Relaxed structures from a DFT study of Zn on Si's site at the Lomer edge dislocation in Si (Fd-3m)

They can include metastable forms and reference structures, such as a clean host or a free molecule. Learned potentials proposed many of the starting structures, and made any amorphous part.

The defect in the dipole's cell (Si559Zn, charge -2), relaxed in r2SCAN:
560
Lattice="19.118 -19.3038 -1.9265 19.1181 19.3038 1.9234 0 0 15.3992" pbc="T T T"
Si 19.197 -17.248 -0.002
Si 21.214 -15.865 -0.002
Si 17.384 -15.844 -0.002
Si 15.893 -11.682 -0.003
Si 19.628 -11.74 -0.003
Si 23.471 -11.728 -0.003
Si 12.128 -11.557 -0.003
Si 25.45 -10.361 -0.004
Si 10.195 -10.293 -0.001
Si 14.05 -10.293 -0.002
Si 17.782 -10.319 -0.002
Si 21.55 -10.345 -0.003
Si 8.276 -6.472 -0.001
Si 12.117 -6.471 -0.001
Si 15.83 -6.306 -0.002
Si 19.538 -6.189 -0.002
Si 23.403 -6.173 0.012
Si 27.355 -6.007 -0.011
Si 31.275 -6.039 0.009
Si 10.196 -5.237 -0.001
Si 6.493 -5.022 -0.001
Si 13.9 -5.022 -0.002
Si 17.582 -4.813 -0.003
Si 21.403 -4.804 -0.006
Si 25.27 -4.733 -0.032
Si 33.34 -4.74 -0.005
Si 29.343 -4.56 -0.034
Si 9.005 -1.242 -0.001
Si 11.387 -1.242 -0.001
Si 5.412 -0.763 0
Si 14.98 -0.762 -0.002
Si 1.54 -0.706 0
Si 18.855 -0.705 -0.003
Si 22.739 -0.665 -0.015
Si 35.9 -0.664 -0.004
Si 26.633 -0.56 -0.038
Si 31.952 -0.549 -0.016
Si 18.845 -18.592 1.923
Si 17.577 -14.487 1.923
Si 21.395 -14.494 1.923
Si 19.528 -13.108 1.923
Si 23.396 -13.132 1.922
Si 15.823 -12.995 1.923
Si 10.196 -9.011 1.923
Si 14.054 -9.006 1.922
Si 17.785 -8.983 1.923
Si 21.549 -8.962 1.929
Si 25.453 -8.925 1.922
Si 29.311 -8.918 1.922
Si 8.264 -7.747 1.924
Si 12.127 -7.746 1.924
Si 15.896 -7.619 1.922
Si 19.629 -7.561 1.922
Si 23.461 -7.577 1.926
Si 27.378 -7.465 1.909
Si 10.195 -3.991 1.924
Si 6.585 -3.72 1.924
Si 13.808 -3.719 1.923
Si 17.394 -3.456 1.922
Si 21.224 -3.431 1.919
Si 25.174 -3.336 1.903
Si 33.456 -3.337 1.919
Si 29.295 -3.103 1.902
Si 8.507 -2.476 1.924
Si 11.884 -2.477 1.924
Si 4.987 -2.097 1.925
Si 15.405 -2.096 1.923
Si 19.205 -2.051 1.921
Si 23.066 -2.016 1.913
Si 35.565 -2.019 1.921
Si 31.556 -1.894 1.915
Si 27.041 -1.849 1.907
Si 7.94 1.899 1.924
Si 12.451 1.898 1.924
Si 3.938 2.025 1.924
Si 16.453 2.024 1.923
Si 20.314 2.055 1.919
Si 24.091 2.105 1.919
Si 34.516 2.097 1.919
Si 27.631 2.499 1.921
Si 30.992 2.47 1.913
Si 10.195 3.114 1.924
Si 6.044 3.346 1.924
Si 14.346 3.344 1.924
Si 18.297 3.437 1.923
Si 22.117 3.471 1.929
Si 25.696 3.723 1.926
Si 32.914 3.716 1.921
Si 29.319 4.006 1.931
Si 8.259 7.49 1.924
Si 12.131 7.488 1.924
Si 16.038 7.571 1.924
Si 19.879 7.565 1.923
Si 23.613 7.623 1.922
Si 27.381 7.745 1.922
Si 10.196 8.935 1.923
Si 14.061 8.937 1.924
Si 17.957 8.959 1.924
Si 21.725 8.986 1.923
Si 25.458 9.009 1.923
Si 23.683 12.995 1.923
Si 16.112 13.14 1.925
Si 19.978 13.111 1.924
Si 18.115 14.499 1.923
Si 21.931 14.489 1.923
Si 19.196 -17.248 3.848
Si 21.214 -15.865 3.847
Si 17.383 -15.845 3.847
Si 15.893 -11.682 3.849
Si 23.471 -11.729 3.848
Si 12.135 -11.546 3.849
Si 25.451 -10.362 3.846
Si 10.196 -10.291 3.849
Si 14.056 -10.286 3.849
Si 17.782 -10.32 3.848
Si 8.275 -6.472 3.849
Si 12.117 -6.471 3.849
Si 15.83 -6.307 3.848
Si 19.536 -6.192 3.847
Si 23.402 -6.164 3.845
Si 27.35 -6.025 3.842
Si 31.27 -6.031 3.844
Si 10.195 -5.237 3.849
Si 6.492 -5.022 3.849
Si 13.9 -5.022 3.849
Si 17.582 -4.813 3.847
Si 21.399 -4.802 3.845
Si 25.288 -4.725 3.836
Si 33.333 -4.735 3.845
Si 29.31 -4.557 3.835
Si 9.005 -1.242 3.849
Si 11.387 -1.243 3.849
Si 5.411 -0.763 3.849
Si 14.981 -0.763 3.848
Si 1.538 -0.707 3.849
Si 18.856 -0.707 3.847
Si 22.729 -0.667 3.843
Si 35.898 -0.665 3.846
Si 26.664 -0.551 3.849
Si 31.952 -0.545 3.842
Si 7.547 0.547 3.849
Si 12.845 0.546 3.849
Si 3.603 0.67 3.849
Si 16.79 0.67 3.848
Si 20.666 0.713 3.846
Si 24.533 0.773 3.845
Si 34.087 0.766 3.845
Si 30.494 1.247 3.845
Si 28.11 1.251 3.843
Si 10.195 4.576 3.849
Si 6.171 4.745 3.849
Si 14.219 4.743 3.849
Si 18.114 4.808 3.848
Si 25.607 5.026 3.847
Si 33.014 5.02 3.845
Si 8.233 6.041 3.849
Si 12.158 6.039 3.849
Si 16.113 6.168 3.849
Si 23.681 6.314 3.85
Si 27.393 6.473 3.849
Si 21.725 10.323 3.848
Si 25.458 10.295 3.847
Si 17.956 10.35 3.849
Si 16.039 11.736 3.849
Si 19.88 11.743 3.848
Si 23.615 11.683 3.848
Si 22.118 15.846 3.848
Si 18.289 15.872 3.848
Si 20.308 17.253 3.848
Si 19.625 -11.744 3.851
Si 21.546 -10.351 3.851
Si 21.924 4.824 3.851
Si 29.321 5.249 3.853
Si 19.975 6.202 3.851
Si 31.239 6.481 3.851
Si 14.061 10.366 3.854
Si 12.141 11.817 3.85
Si 18.845 -18.592 5.773
Si 17.574 -14.491 5.773
Si 21.395 -14.495 5.772
Si 19.524 -13.114 5.773
Si 23.396 -13.133 5.772
Si 15.822 -12.996 5.774
Si 10.196 -9.011 5.775
Si 14.054 -9.006 5.776
Si 17.785 -8.983 5.773
Si 21.554 -8.954 5.772
Si 25.452 -8.927 5.772
Si 29.311 -8.919 5.772
Si 8.264 -7.746 5.775
Si 12.128 -7.746 5.774
Si 15.897 -7.619 5.775
Si 19.629 -7.56 5.773
Si 23.47 -7.562 5.772
Si 27.376 -7.47 5.772
Si 10.195 -3.991 5.774
Si 6.584 -3.72 5.774
Si 13.808 -3.72 5.774
Si 17.395 -3.457 5.773
Si 21.223 -3.434 5.772
Si 25.169 -3.339 5.772
Si 33.457 -3.339 5.772
Si 29.307 -3.11 5.772
Si 8.507 -2.476 5.774
Si 11.885 -2.477 5.774
Si 4.987 -2.097 5.774
Si 15.406 -2.097 5.773
Si 19.204 -2.05 5.773
Si 23.062 -2.015 5.772
Si 35.564 -2.018 5.772
Si 27.058 -1.879 5.773
Si 31.561 -1.891 5.772
Si 7.94 1.898 5.774
Si 12.451 1.897 5.774
Si 3.937 2.024 5.774
Si 16.455 2.023 5.773
Si 20.314 2.054 5.773
Si 24.106 2.098 5.773
Si 34.515 2.097 5.771
Si 27.624 2.482 5.772
Si 30.997 2.475 5.772
Si 10.196 3.113 5.774
Si 6.044 3.345 5.773
Si 14.347 3.344 5.774
Si 18.297 3.437 5.773
Si 22.121 3.465 5.773
Si 25.7 3.725 5.772
Si 32.918 3.721 5.772
Si 29.313 3.997 5.772
Si 8.258 7.489 5.774
Si 12.13 7.488 5.774
Si 16.039 7.569 5.776
Si 19.876 7.569 5.774
Si 23.613 7.627 5.773
Si 27.382 7.749 5.773
Si 10.194 8.934 5.773
Si 14.062 8.933 5.777
Si 17.955 8.961 5.774
Si 21.724 8.988 5.773
Si 25.458 9.012 5.773
Si 23.681 12.996 5.773
Si 16.108 13.141 5.773
Si 19.975 13.112 5.773
Si 18.111 14.5 5.773
Si 21.928 14.489 5.773
Si 19.196 -17.248 7.698
Si 21.214 -15.865 7.697
Si 17.383 -15.845 7.699
Si 15.892 -11.683 7.699
Si 19.625 -11.745 7.695
Si 23.471 -11.729 7.696
Si 12.128 -11.557 7.7
Si 21.546 -10.351 7.693
Si 25.45 -10.362 7.698
Si 10.194 -10.293 7.699
Si 14.05 -10.293 7.699
Si 17.781 -10.32 7.698
Si 8.275 -6.471 7.7
Si 12.117 -6.471 7.699
Si 15.83 -6.306 7.699
Si 19.536 -6.192 7.698
Si 23.402 -6.164 7.699
Si 27.35 -6.026 7.702
Si 31.27 -6.031 7.7
Si 10.195 -5.237 7.699
Si 6.492 -5.022 7.699
Si 13.9 -5.021 7.699
Si 17.583 -4.812 7.699
Si 21.399 -4.802 7.7
Si 25.288 -4.726 7.707
Si 33.333 -4.735 7.7
Si 29.311 -4.557 7.709
Si 9.005 -1.242 7.699
Si 11.387 -1.243 7.699
Si 5.411 -0.763 7.699
Si 14.981 -0.763 7.698
Si 1.538 -0.707 7.699
Si 18.856 -0.707 7.699
Si 22.729 -0.667 7.703
Si 35.898 -0.665 7.697
Si 26.665 -0.551 7.696
Si 31.952 -0.544 7.702
Si 7.547 0.547 7.699
Si 12.845 0.546 7.699
Si 3.603 0.67 7.699
Si 16.79 0.67 7.698
Si 20.666 0.713 7.699
Si 24.533 0.773 7.701
Si 34.087 0.766 7.698
Si 30.494 1.247 7.7
Si 28.11 1.252 7.7
Si 10.195 4.575 7.699
Si 6.17 4.744 7.699
Si 14.219 4.742 7.699
Si 18.116 4.806 7.699
Si 21.925 4.823 7.695
Si 25.608 5.025 7.698
Si 33.013 5.02 7.699
Si 29.32 5.248 7.692
Si 8.233 6.039 7.699
Si 12.157 6.038 7.699
Si 16.115 6.165 7.699
Si 19.976 6.201 7.696
Si 23.681 6.314 7.696
Si 27.393 6.473 7.696
Si 31.239 6.481 7.693
Si 21.723 10.323 7.699
Si 25.458 10.295 7.699
Si 14.056 10.373 7.699
Si 17.954 10.351 7.699
Si 16.036 11.739 7.699
Si 19.879 11.744 7.699
Si 23.614 11.683 7.698
Si 12.131 11.829 7.699
Si 22.117 15.846 7.698
Si 18.288 15.871 7.698
Si 20.307 17.253 7.698
Si 18.846 -18.592 9.623
Si 17.576 -14.488 9.623
Si 21.394 -14.494 9.622
Si 19.527 -13.108 9.622
Si 23.395 -13.132 9.622
Si 15.82 -12.997 9.624
Si 10.196 -9.013 9.624
Si 14.052 -9.008 9.623
Si 17.785 -8.983 9.623
Si 21.549 -8.962 9.615
Si 25.453 -8.926 9.622
Si 29.312 -8.918 9.622
Si 8.264 -7.747 9.624
Si 12.127 -7.747 9.624
Si 15.895 -7.621 9.623
Si 19.629 -7.561 9.623
Si 23.461 -7.577 9.618
Si 27.378 -7.465 9.634
Si 10.195 -3.991 9.624
Si 6.585 -3.72 9.624
Si 13.808 -3.719 9.624
Si 17.395 -3.455 9.624
Si 21.225 -3.431 9.626
Si 25.174 -3.336 9.64
Si 33.456 -3.337 9.626
Si 29.295 -3.103 9.641
Si 8.507 -2.476 9.623
Si 11.884 -2.477 9.624
Si 4.987 -2.097 9.624
Si 15.405 -2.096 9.623
Si 19.205 -2.05 9.625
Si 23.066 -2.016 9.632
Si 35.565 -2.018 9.623
Si 31.556 -1.893 9.629
Si 27.041 -1.849 9.638
Si 7.94 1.898 9.624
Si 12.451 1.897 9.624
Si 3.938 2.024 9.624
Si 16.453 2.024 9.624
Si 20.314 2.055 9.627
Si 24.091 2.105 9.627
Si 34.515 2.097 9.625
Si 27.631 2.499 9.624
Si 30.991 2.47 9.632
Si 10.195 3.113 9.624
Si 6.044 3.346 9.624
Si 14.346 3.344 9.624
Si 18.297 3.436 9.624
Si 22.117 3.471 9.617
Si 25.696 3.723 9.619
Si 32.914 3.716 9.624
Si 29.318 4.005 9.614
Si 8.258 7.489 9.623
Si 12.131 7.488 9.623
Si 16.04 7.568 9.622
Si 19.88 7.564 9.623
Si 23.614 7.623 9.624
Si 27.381 7.745 9.623
Si 10.195 8.934 9.624
Si 14.062 8.933 9.621
Si 17.957 8.958 9.623
Si 21.726 8.985 9.623
Si 25.458 9.009 9.623
Si 23.681 12.996 9.623
Si 16.107 13.141 9.624
Si 19.975 13.112 9.624
Si 18.111 14.5 9.624
Si 21.928 14.489 9.623
Si 19.195 -17.248 11.548
Si 21.213 -15.865 11.547
Si 17.382 -15.845 11.547
Si 15.893 -11.682 11.548
Si 19.628 -11.74 11.547
Si 23.471 -11.728 11.547
Si 12.128 -11.556 11.548
Si 25.45 -10.361 11.548
Si 10.194 -10.294 11.549
Si 14.051 -10.292 11.548
Si 17.782 -10.32 11.548
Si 21.55 -10.345 11.547
Si 8.275 -6.472 11.549
Si 12.117 -6.471 11.548
Si 15.83 -6.307 11.548
Si 19.538 -6.189 11.547
Si 23.404 -6.173 11.533
Si 31.275 -6.039 11.536
Si 10.196 -5.238 11.549
Si 6.493 -5.022 11.549
Si 13.9 -5.022 11.548
Si 17.582 -4.813 11.548
Si 33.34 -4.74 11.549
Si 9.005 -1.242 11.548
Si 11.387 -1.242 11.549
Si 5.412 -0.763 11.549
Si 14.98 -0.762 11.548
Si 1.54 -0.706 11.549
Si 18.856 -0.704 11.55
Si 35.9 -0.664 11.548
Si 7.547 0.547 11.549
Si 12.844 0.547 11.548
Si 3.604 0.67 11.549
Si 16.789 0.67 11.548
Si 20.672 0.707 11.549
Si 24.553 0.767 11.53
Si 34.083 0.762 11.547
Si 28.08 1.232 11.525
Si 30.469 1.229 11.549
Si 10.195 4.576 11.548
Si 6.171 4.745 11.548
Si 14.219 4.743 11.549
Si 18.115 4.808 11.549
Si 25.608 5.017 11.55
Si 33.011 5.017 11.549
Si 29.312 5.235 11.55
Si 8.233 6.041 11.549
Si 12.158 6.039 11.548
Si 16.114 6.168 11.548
Si 19.979 6.196 11.549
Si 23.683 6.309 11.548
Si 27.39 6.468 11.547
Si 31.231 6.471 11.548
Si 17.956 10.349 11.548
Si 21.725 10.321 11.547
Si 25.458 10.293 11.548
Si 14.061 10.366 11.543
Si 16.04 11.735 11.548
Si 19.881 11.743 11.548
Si 23.615 11.682 11.547
Si 12.141 11.817 11.547
Si 22.118 15.846 11.548
Si 18.289 15.872 11.549
Si 20.308 17.253 11.548
Si 27.355 -6.007 11.555
Si 21.403 -4.804 11.551
Si 25.271 -4.732 11.575
Si 29.343 -4.56 11.577
Si 22.74 -0.665 11.561
Si 26.633 -0.562 11.585
Si 31.952 -0.549 11.56
Si 21.929 4.816 11.55
Si 18.846 -18.592 13.473
Si 17.576 -14.488 13.472
Si 21.395 -14.494 13.472
Si 19.527 -13.108 13.472
Si 23.396 -13.132 13.472
Si 15.82 -12.997 13.472
Si 10.196 -9.012 13.473
Si 14.053 -9.007 13.473
Si 17.786 -8.982 13.472
Si 21.557 -8.952 13.472
Si 25.454 -8.923 13.472
Si 29.312 -8.916 13.472
Si 8.264 -7.747 13.474
Si 12.127 -7.747 13.473
Si 15.896 -7.62 13.473
Si 19.63 -7.559 13.472
Si 23.47 -7.561 13.472
Si 27.378 -7.466 13.472
Si 10.195 -3.991 13.473
Si 6.587 -3.72 13.474
Si 13.805 -3.72 13.473
Si 17.388 -3.454 13.472
Si 21.22 -3.421 13.472
Si 25.194 -3.32 13.471
Si 33.491 -3.335 13.472
Si 29.342 -3.08 13.472
Si 8.508 -2.476 13.473
Si 11.883 -2.477 13.474
Si 4.991 -2.097 13.474
Si 15.401 -2.097 13.473
Si 19.198 -2.053 13.472
Si 23.082 -2.043 13.472
Si 35.585 -2.024 13.471
Zn 27.137 -1.927 13.475
Si 31.585 -1.932 13.472
Si 7.94 1.899 13.473
Si 12.45 1.898 13.473
Si 3.938 2.025 13.474
Si 16.454 2.024 13.473
Si 20.315 2.054 13.473
Si 24.108 2.082 13.472
Si 34.514 2.096 13.471
Si 27.621 2.459 13.471
Si 30.984 2.463 13.472
Si 10.195 3.114 13.473
Si 6.044 3.346 13.473
Si 14.347 3.344 13.474
Si 18.298 3.436 13.473
Si 22.129 3.455 13.473
Si 25.702 3.711 13.472
Si 32.907 3.711 13.472
Si 29.3 3.983 13.472
Si 8.259 7.49 13.473
Si 12.131 7.488 13.473
Si 16.038 7.571 13.473
Si 19.879 7.565 13.473
Si 23.613 7.623 13.472
Si 27.381 7.744 13.472
Si 10.196 8.935 13.474
Si 14.061 8.937 13.473
Si 17.957 8.958 13.473
Si 21.725 8.985 13.473
Si 25.458 9.009 13.472
Si 23.683 12.995 13.472
Si 16.112 13.14 13.472
Si 19.978 13.111 13.472
Si 18.115 14.499 13.473
Si 21.931 14.489 13.473
Si 7.547 0.547 15.399
Si 12.844 0.547 15.398
Si 3.604 0.67 15.399
Si 16.789 0.67 15.398
Si 20.672 0.708 15.396
Si 24.552 0.767 15.415
Si 34.084 0.762 15.395
Si 28.081 1.233 15.418
Si 30.469 1.23 15.395
Si 10.195 4.577 15.398
Si 6.171 4.745 15.398
Si 14.219 4.743 15.398
Si 18.114 4.808 15.397
Si 21.929 4.816 15.395
Si 25.608 5.018 15.395
Si 33.011 5.017 15.394
Si 29.312 5.234 15.394
Si 8.233 6.041 15.398
Si 12.158 6.04 15.398
Si 16.114 6.168 15.398
Si 19.979 6.197 15.397
Si 23.683 6.309 15.397
Si 27.39 6.468 15.397
Si 31.231 6.471 15.395
Si 21.724 10.322 15.397
Si 25.458 10.294 15.397
Si 14.056 10.373 15.398
Si 17.955 10.35 15.398
Si 16.038 11.737 15.398
Si 19.88 11.743 15.398
Si 23.615 11.682 15.397
Si 12.136 11.828 15.398
Si 22.124 15.846 15.398
Si 18.305 15.871 15.398
Si 20.317 17.252 15.398
